Calculations on monoclinic Fe₂RuCo₃Ni₆ in Cm with GGA-PBEsol yield a mean Fe–neighbor distance (12 nearest neighbors) of 2.481 Å and a mean Ru–neighbor distance (12 nearest neighbors) of 2.487 Å.
Calculations on FeRu2Co3Ni6 in Cm with GGA-PBEsol yield a mean Fe–neighbor distance (12 nearest neighbors) of 2.510 Å and a mean Ru–neighbor distance (12 nearest neighbors) of 2.517 Å.